Calculated properties

At the a test of r²SCAN+U's magnetic order (no splitting calculated) level, O5ScTi2 (Cc, No. 9) (remark: not an altermagnet) shows an average altermagnetic spin splitting (HSE06) of 0.000 eV.
At the a study of an altermagnet's splitting in HSE06 (with r²SCAN's k-mesh correction) level, Ba2Sm2MnFe2ScO11 (P21) (remark: from a coarse k-mesh) shows an average altermagnetic spin splitting (HSE06) of 0.005 eV.
At the HSE06 level, TiVO3 (R3c) shows an average altermagnetic spin splitting (HSE06) of 0.027 eV.
At the HSE06 level, Fe3MnO10P2 (C2, No. 5) shows an average altermagnetic spin splitting (HSE06) of 0.229 eV.